DFT results

1. cobalt ditelluride (CoTe2) [P-3m1, No. 164]: r²SCAN total magnetic moment per atom 0.0 μB per atom
2. CTeO5 [P4/nmm]: r²SCAN+rVV10 ρ 3.70 g/cm3, energy above the convex hull of competing phases 332 meV/atom, crystal binding energy relative to isolated atoms 4.33 eV/atom, density of states at the Fermi level 0.11 per eV per atom
3. BFeRe2 [P63/mmc, No. 194]: r²SCAN mean atomic volume 12 Å³ per atom
4. Mg3Mn2O5 [I4/mmm, No. 139]: r²SCAN+U theoretical direct gap Eg^dir 3.19 eV